Computed values

MACE-MPA-0 (machine-learned potential) run on SrNi₂Si₂N in #139, under uniaxial strain of +2% in the [100] direction finished: elastic strain energy = 2.010 meV atom⁻¹, uniaxial normal stress (compression negative) = 2.187 GPa
BLYP run on Ga₂Se₂Te in #109, +4.5% biaxial (100) strain at constant perpendicular cell length finished: elastic strain energy = 16.91 meV atom⁻¹, half-trace of the in-plane stress tensor (compression negative) = 1.756 GPa
r²SCAN+D4 run on NaSrAlH6 in F-43m, +4.5% shear strain between [001] and [110] finished: elastic strain energy = 1.922 meV atom⁻¹, shear component of the stress tensor = 1.234 GPa
rSCAN run on Al2SiTe in I-42d, +2.25% shear strain between [001] and [100] finished: elastic strain energy = 1.744 meV atom⁻¹, shear component of the stress tensor = 0.941 GPa
DFT-LDA run on Rb2LiIrBr6 in P-3m1, +2.4% biaxial strain in the (11-20) plane finished: elastic strain energy = 2.885 meV atom⁻¹, half-trace of the in-plane stress tensor (compression negative) = 0.713 GPa
MACE-MPA-0 (machine-learned potential) run on Pb₂Sn₂SeTe₃ in #160, (0001) biaxial strain, ε = -1% finished: elastic strain energy = 1.060 meV atom⁻¹, half-trace of the in-plane stress tensor (compression negative) = -0.518 GPa
SevenNet-0 (machine-learned potential) run on InGa₂AsSb₂ in #156, (0001) biaxial strain, ε = -2.4% finished: elastic strain energy = 7.246 meV atom⁻¹, half-trace of the in-plane stress tensor (compression negative) = -1.662 GPa
r2SCAN meta-GGA run on Mg₅ZnO₆ in #123, (001) biaxial strain, ε = +1% finished: elastic strain energy = 1.747 meV atom⁻¹, half-trace of the in-plane stress tensor (compression negative) = 3.160 GPa
r²SCAN+SOC run on stannite Cu2HgGeS4 in I-42m, -1% biaxial strain in the (110) plane finished: elastic strain energy = 1.717 meV atom⁻¹, half-trace of the in-plane stress tensor (compression negative) = -1.394 GPa
r2SCAN meta-GGA run on rhombohedral aluminum carbide in #166, +1.8% [0001]/[11-20] shear strain finished: elastic strain energy = 1.346 meV atom⁻¹, shear component of the stress tensor = 2.091 GPa
MACE-MPA-0 (machine-learned potential) run on RbAg₃Te₂ in #164, (0001) biaxial strain, ε = -0.8% (remark: doubtful: it relaxed to a cell whose proportions differ from the given one's by over 8%) finished: elastic strain energy = 0.335 meV atom⁻¹, half-trace of the in-plane stress tensor (compression negative) = -0.177 GPa
DFT (PBEsol) run on Ge₂SiC in #25, (001) biaxial strain, ε = +1.5% (remark: doubtful: the k-mesh, or the interpolation on it, may be too coarse) finished: elastic strain energy = 4.157 meV atom⁻¹, half-trace of the in-plane stress tensor (compression negative) = 2.845 GPa
DFT (PBEsol) run on TiV2MoO6 in R3, +2.4% biaxial strain in the (11-20) plane (remark: doubtful: two programs disagree under PBEsol) finished: elastic strain energy = 10.04 meV atom⁻¹
MACE-MPA-0 (machine-learned potential) run on BaSi2 in P6/mmm, -0.5% uniaxial strain along [11-20] finished: elastic strain energy = 0.074 meV atom⁻¹, uniaxial normal stress (compression negative) = -0.191 GPa
MEAM (force field) run on MnNi₅ in #65, +1.12% [100]/[010] shear strain finished: elastic strain energy = 0.465 meV atom⁻¹, shear component of the stress tensor = 1.191 GPa
DFT (PBEsol) run on K₃RbGe₂As₄ in #8, uniaxial strain ∥ [100]: +2%, transverse dimensions constant finished: elastic strain energy = 1.381 meV atom⁻¹, uniaxial normal stress (compression negative) = 0.695 GPa
DFT (PBEsol) run on BaMgB2O5 in C2, -1% biaxial strain in the (100) plane finished: elastic strain energy = 0.859 meV atom⁻¹, half-trace of the in-plane stress tensor (compression negative) = -1.077 GPa
PET-MAD-S 1.6 (machine-learned potential) run on Fr₂AsCl₅ in #107, (001) biaxial strain, ε = +1.5% finished: elastic strain energy = 2.470 meV atom⁻¹, half-trace of the in-plane stress tensor (compression negative) = 0.432 GPa
PET-OMat-S (machine-learned potential) run on In7P2As2Sb3 in R3m, +1.2% uniaxial strain along [0001] finished: elastic strain energy = 1.024 meV atom⁻¹, uniaxial normal stress (compression negative) = 0.866 GPa
MACE-MPA-0 (machine-learned potential) run on BeZnTe₂ in #160, (0001) biaxial strain, ε = -1.2% finished: elastic strain energy = 2.896 meV atom⁻¹, half-trace of the in-plane stress tensor (compression negative) = -1.493 GPa
rev-vdW-DF2 run on Cu₂GaBTe₄ in #82, under uniaxial strain of +1% in the [100] direction finished: elastic strain energy = 0.321 meV atom⁻¹, uniaxial normal stress (compression negative) = 0.498 GPa
MACE-MPA-0 (machine-learned potential) run on Sc₃ZnAl₂ in #123, (110) biaxial strain, ε = -3% finished: elastic strain energy = 20.65 meV atom⁻¹, half-trace of the in-plane stress tensor (compression negative) = -6.030 GPa
r²SCAN+rVV10 run on α-lead(II) oxide in #129, under uniaxial strain of -0.8% in the [100] direction finished: elastic strain energy = 0.006 meV atom⁻¹, uniaxial normal stress (compression negative) = -0.004 GPa
MS0 run on Ga₄NP₂As in #121, +5.4% [110]/[001] shear strain finished: elastic strain energy = 12.90 meV atom⁻¹, shear component of the stress tensor = 4.253 GPa